Calculated properties

gas-phase dissociative electron attachment e⁻ + MoCl5(OMe2) → MoCl5⁻ + Me2O
functional: B2GP-PLYP-D3(BJ)//ωB97X-D3(BJ)
remark: not checked against measurements
thermochemical onset at 0 K: -3.26 eV

gas-phase dissociative ionization e⁻ + tBu → Me2C=CH2 + H⁺ + 2 e⁻, parent molecule: tert-butyl radical
functional: PBE0-D3(BJ)//ωB97X-D3(BJ)
remark: not checked against measurements
thermochemical onset at 0 K: 15.29 eV

dissociative electron capture by gaseous ReCl4 to give ReCl3 + Cl⁻
functional: CCSD(T)//ωB97X-D3(BJ)
remark: not checked against measurements
thermochemical onset at 0 K: -0.39 eV

O⁺ fragment ion production via e⁻ + P(O)H2 → PH2 + O⁺ + 2e⁻ in the gas phase
functional: r²SCAN-D4//ωB97X-D3(BJ)
remark: not checked against measurements
thermochemical onset at 0 K: 18.45 eV

gas-phase dissociative electron attachment e⁻ + OsMe3 → OsMe2 + CH3⁻
functional: CCSD(T)//ωB97X-D3(BJ)
remark: not checked against measurements
thermochemical onset at 0 K: 2.52 eV

gas-phase ion-pair formation e⁻ + Mo(NCMe) → Mo⁻ + MeCN⁺ + e⁻, NCMe: acetonitrile
functional: ωB97M-V//ωB97X-D3(BJ)
remark: not checked against measurements
thermochemical onset at 0 K: 11.83 eV

loss of neutral Pd(O2CH) on electron ionization of gaseous Pd(O2CH)2 to leave a rearranged O2CH⁺ cation and 2 free electrons
functional: ωB97M-V//ωB97X-D3(BJ)
remark: not checked against measurements
thermochemical onset at 0 K: 10.71 eV

the gas-phase dissociative ionization e⁻ + CCl2Br → CClBr + Cl⁺ + 2 e⁻
functional: ωB97M-V//ωB97X-D3(BJ)
remark: not checked against measurements
thermochemical onset at 0 K: 15.89 eV

gas-phase H2O⁺ formation via e⁻ + InH3(OH2) → InH3 + H2O⁺ + 2e⁻
functional: PBE0-D3(BJ)//ωB97X-D3(BJ)
remark: not checked against measurements
thermochemical onset at 0 K: 12.81 eV

gas-phase dissociative electron attachment e⁻ + GaMe3(CO) → GaMe2(CO) + CH3⁻
functional: B2GP-PLYP-D3(BJ)//ωB97X-D3(BJ)
remark: not checked against measurements
thermochemical onset at 0 K: 3.00 eV

the gas-phase dissociative ionization e⁻ + HfHCl → HfH + Cl⁺ + 2 e⁻
functional: B2GP-PLYP-D3(BJ)//ωB97X-D3(BJ)
remark: not checked against measurements
thermochemical onset at 0 K: 18.10 eV

the gas-phase dissociative electron attachment e⁻ + As(O)H2 → AsH2 + O⁻
functional: ωB97M-V//ωB97X-D3(BJ)
remark: not checked against measurements
thermochemical onset at 0 K: 1.79 eV